1. (101) surface of α-cristobalite SiO₂ with a single-silanol density of 4.9 nm⁻², C atom (in CH3AlClO3; bonded to 2 H, O and Al) of the adsorbed product of the step O-AlMeCl* + O3 → O-AlCl(CH2-OOOH)* (earlier: AlMe2Cl monomer binds at O-H and loses Me as CH4), coverage 0.61 per nm²: PBEsol ΔSCF on r²SCAN+rVV10 geometries (remark: not checked against measurements; the product may have lower forms) core-level C 1s binding-energy shift (relative to C bonded to 3 H and Al in gaseous AlMe2Cl) 1.11 eV
2. the reaction MoO2Cl2* → MoOCl2* + O* on Si-terminated Mo3Si(110) precovered with 3.7 N(CH3)2 per nm², 1.35 nm² cell: harmonic transition-state theory on r²SCAN+rVV10//rev-vdW-DF2 (remark: the same calculation in rev-vdW-DF2 missed its lab check on clean surfaces' barriers; the layer rearranges into a higher form than its reference, and a lower one may exist; the search may have missed a lower arrangement of the layer; may be too fast, as any rise to the separated fragments isn't counted) log10 of the forward rate constant in s⁻¹ (200 °C) 6.2, log10 of the forward rate constant in s⁻¹ (300 °C) 7.4, log10 of the forward rate constant in s⁻¹ (400 °C) 8.3, log10 of the reaction probability per collision from the gas (300 °C, if the layer doesn't block it) 0.0
3. XeF₂/Si(111):CH₃, with each top-layer Si bonded to a single CH₃, coverage 0.87 per nm², intact: HSE06-D3//r²SCAN+rVV10 (remark: not checked against measurements; the gap nearly closes, so it's sensitive to the cell and method; at best metastable, as a reacted form is lower in r2SCAN+rVV10) adsorption energy (negative if bound) -0.23 eV
4. reaction SiH2Cl2* → SiHCl2* + H* on Si-terminated MnP-type RhSi(011) (axes b < a < c) precovered with 4.4 CH2CHCH2 per nm², 1.58 nm² cell: harmonic transition-state theory on RPBE//rev-vdW-DF2 (remark: the layer rearranges into a higher form than its reference, and a lower one may exist; DFT didn't follow the whole path) log10 of the backward rate constant in s⁻¹ (300 °C, per site at unit coverages) -1.0, log10 of the reaction probability per collision from the gas (300 °C, if the layer doesn't block it) -26.4
5. HfZrO₄ (space group Pc), substitutional W on the Hf site paired with substitutional Al on the Zr site, polar orthorhombic phase, Hf and Zr in alternate (001) planes, charge -1, spin 1, about C1 symmetry, nucleus: Hf with 7 O at 2.05 to 2.25 Å, 3.53 Å from the atom with the most spin: HSE06 net spin on the atom (in its Voronoi cell) 0.003 electrons, net d spin on the atom (in its PAW sphere) 0.002 electrons
6. hydroxylated monoclinic ZrO2(-111), with 4.5 bridging OH per nm², C atom (in C5H7O2; bonded to O and 2 C; one of 2 alike) of reacted acetylacetone (enol) (split into C5H7O2 (on Zr) and H (on O)), coverage 0.75 per nm²: HSE06 ΔSCF on r²SCAN+rVV10 geometries (remark: not checked against measurements; other products may be lower; less sure, as electrons probably drifted into a level that the hole pulls down) core-level C 1s binding-energy shift (relative to C bonded to O and 2 C in gaseous Hacac, C-O 1.25 Å, C-C 1.43 to 1.50 Å) -1.09 eV
7. ferroelectric orthorhombic HfO₂, O vacancy paired with substitutional Zr on the Hf site, charge +1, spin 1/2, on the O site with 3 Hf at a mean 2.10 Å, about C1 symmetry, nucleus: Zr with 6 O at 2.11 to 2.21 Å, part of the defect and with the most spin: r²SCAN on HSE06 geometries (remark: the electron may be partly the host's own) quadrupole coupling eQVzz/h of ⁹¹Zr -57.6 MHz, net spin on the atom (in its Voronoi cell) 0.280 electrons
8. the fourth intermediate in the aqueous cleavage of the Ge-O bond of Ge(OH)F2-OGe(OH)3 (a cluster model of GeO2) by HF2⁻, 3 further explicit waters, etchant at 1 mol/L, associative path; at this point: adduct: ωB97M-V/SMD//B3LYP-D4 Ge-O Wiberg bond order (bond to the leaving group) 0.55, intrinsic atomic orbital charge on the central Ge 1.82 e, intrinsic atomic orbital charge on the leaving O -0.93 e
9. CCHCHCHC(ads) → CHCHC(ads) + CHC(ads) on O-covered Rh(211), initial O coverage 5.6 atoms nm⁻², 1.07 nm² cell: rev-vdW-DF2 (remark: the layer rearranges into a higher form than its reference, and a lower one may exist; the search may have missed a lower arrangement of the layer) C-C distance in the transition state (breaking bond) 2.27 Å, magnitude of the transition state's imaginary frequency (rigid slab) 233 cm-1, net Bader charge on the adsorbate in the transition state -0.72 e, zero-point correction to the forward barrier -0.12 eV
10. zinc-containing [1-10] symmetric tilt boundary Σ11(113) in bcc molybdenum, 1.01 solute atoms per nm²: r²SCAN (remark: this method missed its lab check) segregation energy from its most stable site in bulk Mo (negative if bound) (most stable site) -0.72 eV
11. As₂Se₃ (space group C2/m), substitutional Re on the As site, on the 4i site with 6 Se neighbours at a mean 2.68 Å: r²SCAN+rVV10 with HSE06 band edges (remark: such peaks were too low in GaN; this method missed its lab check on levels) emission peak if radiative (hole capture at charge -1) 0.43 eV
12. gaseous SiMe(SH), name: methyl(sulfanyl)silicon: binary-encounter-Bethe (BEB) theory on G0W0 levels//ωB97X-D3(BJ) (remark: this method missed its lab check) peak total electron-impact ionization cross section 11.5 Å²
13. rutile TiO2 (space group P42/mnm), Ga on Ti's site next to interstitial H, charge 0, C1 symmetry, atom: the defect's H, with 1 O and 1 Ti as neighbours: r²SCAN (remark: the perfect host has unstable modes in r2SCAN) bond angle O-H-Ti 64 degrees, distance H···O (to the nearest acceptor that the O-H faces) 2.12 Å, distance O···O (to the nearest acceptor that the O-H faces) 3.08 Å, angle O-H···O (to the nearest acceptor that the O-H faces) 170 degrees
14. Ti transport along the coincidence interface of Mo(110) with TaN(0001) of WC type, Ta-terminated, matched at 15:14 surface cells, rotated by 0.4°, TaN strained by 1.4% and -0.7%: r²SCAN (remark: this method missed its lab check; an idealized interface) segregation energy from its most stable site in bulk Mo (negative if bound) 0.12 eV
15. •N≡Ga3 dangling bond with an added F, near the interface of SiO₂ on polar-face Al₀.₂₅Ga₀.₇₅N, 1.1 Å into the Al0.25Ga0.75N from interface 2, the N face, (000-1), of Al0.25Ga0.75N against SiO2: r²SCAN (remark: one site in one model; the site was built around H, so may be tight; a lower structure may be missing; the passivant doesn't stay bonded at the defect; the defect moves or rebonds away from this site; not checked against measurements) binding energy (positive if bound) relative to a free F atom (charge -1 before and after) 2.44 eV, binding energy (positive if bound) relative to a free F atom (Fermi level at mid-gap of Al0.25Ga0.75N) 2.40 eV, binding energy (positive if bound) relative to a free F atom (Fermi level at the CBM of Al0.25Ga0.75N) 3.37 eV
16. AlSb (space group F-43m), Ga substituting for Al at the Sb core of a 30° Shockley partial, Burgers vector 1/6⟨112⟩, line along ⟨110⟩, glide plane (111), core structure: glide set, with its core atoms paired along the line, one defect per 17.5 Å of line: r²SCAN distance from Ga to its nearest atom (in the bulk, charge 0) 2.67 Å, Löwdin charge of Ga (in the bulk, charge 0) -0.16 e, relaxation volume (in the bulk, charge 0) -1.2 Å³